Formula & Theory & Energy per unit interface area [J m-2] \\
\hline
Ho on InAs(001) & r2SCAN & -3.45 \\
Pd2B contact to F-terminated diamond(100) & r2SCAN & -2.80 \\
OsO2 contact to CdSe(0001) & r2SCAN & 0.14 \\
Hf3Ge2 contact to Ge(110) & r2SCAN & 1.20 \\
ScSn2 contact to Ga2AsSb(110) & r2SCAN & 0.20 \\
ScP on AlN(000-1) & r2SCAN & 2.02 \\
Be4B contact to c-BN(001) & r2SCAN & 3.42 \\
Ti4P3 contact to Si(100) & r2SCAN & 1.25 \\
CaSi contact to Si(111), with S segregated at the interface & r2SCAN & -0.23 \\
NiSi2 contact to Si(100), with La segregated at the interface & r2SCAN & 0.33 \\
ErSb contact to ZnS(110) & r2SCAN & -0.72 \\
VPt contact to AlN(000-1) & r2SCAN & 2.07 \\
Ti3Pt5 contact to AlN(0001) & r2SCAN & 2.25 \\
Pt2Si contact to O-terminated diamond(100) & r2SCAN & -1.58 \\
Ti3SiC2 contact to InAlP2(001) & r2SCAN & -0.86 \\
Y2C contact to 3C-SiC(100) & r2SCAN & 0.74 \\